Calculated properties

| crystal | space group | case | method | longest Ag bond length in the first coordination shell [Å] |
|---|---|---|---|---|
| Ag | Fm-3m | +1.5% biaxial strain in the (001) plane | DFT-PBEsol | 2.909 |